Simulation summary

[r²SCAN] Be7B2Se10 (space group C2): E_form = -0.70 eV/atom
[r2SCAN+D4] IrTeI (space group P3m1): E_form = -0.21 eV/atom
[HSE06] Hf3Ta2O11 (space group P21/c): E_form = -3.31 eV/atom
[r²SCAN] Re2WVB4 (space group Pmm2, #25): E_form = -0.41 eV/atom